Computed values

HSE06 run on interfacial N dangling bond backed by two Si and one Ga, with H added, in Si₃N₄ on the polar faces of Al₀.₂₅Ga₀.₇₅N, 1.3 Å on the a-Si₃N₄ side of interface 1, Al₀.₂₅Ga₀.₇₅N(0001) metal face (remark: one site in one model; a lower structure may be missing; a form with H as a separate proton is probably lower; not checked against measurements) finished: binding energy of H relative to an interstitial H 5.7 Å into the amorphous Si₃N₄, E_F at the valence-band maximum of Al₀.₂₅Ga₀.₇₅N (positive = bound) = -1.11 eV